overlayer of Cl atoms on hexagonal MoSi$_{2}$(10$\bar{1}$1) (Si termination), slab cell with a surface area of 1.07 nm² by rev-vdW-DF2 → work function (0.9 per nm²) 4.94 eV, mean Bader charge per adsorbate (0.9 per nm²) -0.69 e, work function (3.7 per nm²) 5.03 eV, mean Bader charge per adsorbate (3.7 per nm²) -0.70 e
adlayer of Cp on Si-terminated C49-TiSi2(021) (axes a < c < b), slab cell with a surface area of 1.36 nm² by rev-vdW-DF2 → work function (0.7 per nm²) 4.55 eV, mean Bader charge per adsorbate (0.7 per nm²) -0.61 e, work function (1.5 per nm²) 4.25 eV, mean Bader charge per adsorbate (1.5 per nm²) -0.64 e, work function (2.2 per nm²) 4.00 eV, mean Bader charge per adsorbate (2.2 per nm²) -0.95 e
pseudomorphic nickel on aluminum (111), 2 ML thick by r²SCAN+rVV10 → work function 4.15 eV, shortest distance from the first layer to substrate Al 2.42 Å, magnitude of the top layer's Hirshfeld spin moment per atom 1.05 μB, top layer's d-band centre relative to the Fermi level -1.81 eV
cubic copper (Fm$\bar{3}$m, no. 225), free-standing [111] NW (diameter 0.99 nm), 42 atoms per period by r²SCAN (remark: this method missed its lab check on elements' work functions) → work function 4.28 eV
OH-covered Si-terminated NbSi$_{2}$(10$\bar{1}$2), slab cell with a surface area of 1.53 nm² by rev-vdW-DF2 (remark: the surface itself rearranges; at best metastable in rev-vdW-DF2; may be far too high, as forms that rebuild the surface were set aside) → work function (19.6 per nm²) 3.46 eV, mean Bader charge per adsorbate (19.6 per nm²) -0.80 e
cubic IrAl intermetallic (Pm$\bar{3}$m, no. 221), free-standing [100] NW (diameter 1.47 nm), modeled as a periodic Al$_{19}$Ir$_{19}$ cell of 38 atoms by r²SCAN (remark: this method missed its lab check on elements' work functions) → work function 4.39 eV
tetragonal copper dialuminide (I4/mcm, no. 140), suspended (110)-oriented film, 0.99 nm in thickness,, 9 atomic planes, both surfaces truncated at the Al plane 1.35 Å above the next Al plane, ordered array of 4.9 N adatoms per nm² on the upper surface by r²SCAN (remark: this method missed its lab check on elements' work functions) → work function (mean of the top and bottom faces) 4.49 eV
TiN(100) (clean surface), full inhibitor layer of benzenethiol (bound by PhSH → C6H5S* + ½ H2), grafting density 2.8 molecules/nm², 1.78 nm² simulation cell by r²SCAN+rVV10 → work function 3.99 eV
N adlayer on the Rh(211) surface, slab cell with a surface area of 1.07 nm² by rev-vdW-DF2 → work function (0.9 per nm²) 5.26 eV, mean Bader charge per adsorbate (0.9 per nm²) -0.70 e, work function (3.7 per nm²) 5.57 eV, mean Bader charge per adsorbate (3.7 per nm²) -0.73 e, work function (5.6 per nm²) 5.75 eV, mean Bader charge per adsorbate (5.6 per nm²) -0.72 e
one Rh atom on free-standing pristine graphene sheet under 2% biaxial tension, as adsorbed, periodic sheet model with 72 atoms by r²SCAN+rVV10 → work function (on the atom's side) 4.06 eV
hexagonal osmium (P6$_{3}$/mmc, no. 194), free-standing [2$\bar{1}$$\bar{1}$0] NW (diameter 0.63 nm), 6 atoms per period by r²SCAN (remark: this method missed its lab check on elements' work functions) → work function 4.80 eV
initially unpassivated silver (100) surface with chlorine adsorbed to an areal density of 9.0 atoms/nm², 1.33 nm² slab cell by rev-vdW-DF2//r²SCAN+rVV10 (remark: a rebuilt layer, which a real surface needn't reach; r2SCAN+rVV10 missed its lab check on level shifts) → work function 5.95 eV, change in work function from the unmodified surface 1.42 eV
CH$_{3}$C adsorbed on Hf/N-terminated HfN(100), slab cell with a surface area of 1.03 nm² by rev-vdW-DF2 (remark: the program warned about an electronic state) → work function (9.7 per nm²) 3.23 eV, mean Bader charge per adsorbate (9.7 per nm²) -0.46 e
NH$_{3}$ adsorbed on Si/Ti-terminated Ti$_{5}$Si$_{3}$(0001), slab cell with a surface area of 1.44 nm² by rev-vdW-DF2 (remark: a forced packing, past saturation; the program warned about an electronic state) → work function (6.9 per nm²) 2.24 eV, mean Bader charge per adsorbate (6.9 per nm²) -0.10 e
acetylacetonate adlayer on the Al/Sc-terminated Al$_{3}$Sc(111) slab, 2.03 nm² cell, acac: acetylacetonate by rev-vdW-DF2 → work function (0.5 per nm²) 3.85 eV, mean Bader charge per adsorbate (0.5 per nm²) -1.36 e, work function (1.0 per nm²) 3.85 eV, mean Bader charge per adsorbate (1.0 per nm²) -2.33 e, work function (1.5 per nm²) 3.66 eV, mean Bader charge per adsorbate (1.5 per nm²) -2.39 e
adlayer of Cp on Si-terminated PtSi(011) (axes b < a < c), slab cell with a surface area of 1.58 nm² by rev-vdW-DF2 → work function (0.6 per nm²) 4.67 eV, mean Bader charge per adsorbate (0.6 per nm²) -1.09 e, work function (1.3 per nm²) 4.39 eV, mean Bader charge per adsorbate (1.3 per nm²) -1.14 e, work function (1.9 per nm²) 4.17 eV, mean Bader charge per adsorbate (1.9 per nm²) -1.17 e
an adlayer of Cp on Si-terminated Mo5Si3(110), 1.01 nm² cell by rev-vdW-DF2 (remark: at best metastable in rev-vdW-DF2) → work function (6.0 per nm²) 4.20 eV, mean Bader charge per adsorbate (6.0 per nm²) -0.54 e
clean Mo(110), full inhibitor layer of trimethoxy(phenyl)silane (bound by SiPh(OMe)3 → SiC9H13O3* + ½ H2), grafting density 1.3 molecules/nm², 1.54 nm² simulation cell by r²SCAN+rVV10 → work function 2.98 eV
layer of adsorbed NH$_{2}$ on Si-terminated ZrSi$_{2}$(021) (lattice parameters c < a < b), slab cell with a surface area of 0.92 nm² by rev-vdW-DF2 → work function (1.1 per nm²) 4.41 eV, mean Bader charge per adsorbate (1.1 per nm²) -0.72 e, work function (4.4 per nm²) 2.98 eV, mean Bader charge per adsorbate (4.4 per nm²) -0.76 e, work function (6.6 per nm²) 2.33 eV, mean Bader charge per adsorbate (6.6 per nm²) -0.77 e
cubic platinum (Fm$\bar{3}$m, no. 225), suspended (110)-oriented film, 0.69 nm in thickness,, 5 monolayers by RPBE on rescaled PBEsol geometries (remark: this method missed its lab check on elements' work functions) → work function 4.90 eV
pseudomorphic Rh on Pd(111), 1 monolayer by r²SCAN+rVV10 (remark: the program warned about an electronic state; the slab's magnetism may be an artefact) → work function 5.22 eV, shortest distance from the first layer to substrate Pd 2.69 Å, Bader charge per atom of the first layer 0.01 e, magnitude of the top layer's Hirshfeld spin moment per atom 1.29 μB, top layer's d-band centre relative to the Fermi level -1.74 eV
bare Pd(110), 0.86 nm² cell by RPBE//r²SCAN+rVV10 (remark: its electronic state is in doubt; r2SCAN+rVV10's magnetism here may be an artefact) → work function 4.56 eV
initially unpassivated nickel (111) surface with sulfur adsorbed to an areal density of 14.4 atoms/nm², 0.62 nm² slab cell by r²SCAN+rVV10 (remark: a rebuilt layer, which a real surface needn't reach; this method missed its lab check on level shifts) → work function 5.36 eV, change in work function from the unmodified surface 0.41 eV
initially bare W(110), after adsorbing 21.2 H per nm², 0.85 nm² cell by RPBE//r²SCAN+rVV10 (remark: r2SCAN+rVV10 missed its lab check on level shifts) → work function 4.61 eV, change in work function from the unmodified surface -0.04 eV
pseudomorphic nickel on copper (111), 2 ML thick by r²SCAN+rVV10 → work function 4.85 eV, shortest distance from the first layer to substrate Cu 2.50 Å, Bader charge per atom of the first layer 0.03 e, magnitude of the top layer's Hirshfeld spin moment per atom 0.83 μB, top layer's d-band centre relative to the Fermi level -1.80 eV
one Ir atom on free-standing graphene with a six-atom hole (one ring) whose 6 rim atoms each carry one H, where it lands, in a periodic sheet of 72 atoms by r²SCAN+rVV10 → work function (on the atom's side) 4.32 eV
CH on Co(0001), slab cell with a surface area of 0.85 nm² by rev-vdW-DF2 → work function (18.8 per nm²) 3.35 eV, mean Bader charge per adsorbate (18.8 per nm²) -0.33 e
single W atom on free-standing graphene with a single C vacancy (biaxial tension, 6%), as adsorbed, periodic sheet model with 71 atoms by r²SCAN+rVV10 → work function (on the atom's side) 4.26 eV
one Al atom on a suspended graphene membrane with two adjacent carbon atoms missing, as adsorbed, periodic sheet model with 70 atoms by r²SCAN+rVV10 → work function (on the atom's side) 4.52 eV
pseudomorphic nickel on silver (110), 2 ML thick by r²SCAN+rVV10 (remark: two layers have merged into one denser, buckled layer) → work function 5.03 eV, shortest distance from the first layer to substrate Ag 2.76 Å, Bader charge per atom of the first layer 0.05 e, magnitude of the top layer's Hirshfeld spin moment per atom 0.88 μB, top layer's d-band centre relative to the Fermi level -1.74 eV
cubic gold (Fm$\bar{3}$m, no. 225), suspended (111)-oriented film, 1.19 nm in thickness,, 5 monolayers by r²SCAN (remark: this method missed its lab check on elements' work functions) → work function 5.21 eV
adlayer of WCp on Si-terminated tetragonal WSi2(112), slab cell with a surface area of 1.24 nm² by rev-vdW-DF2 → work function (0.8 per nm²) 3.93 eV, mean Bader charge per adsorbate (0.8 per nm²) 0.23 e, work function (1.6 per nm²) 3.57 eV, mean Bader charge per adsorbate (1.6 per nm²) 0.18 e, work function (2.4 per nm²) 3.55 eV, mean Bader charge per adsorbate (2.4 per nm²) 0.12 e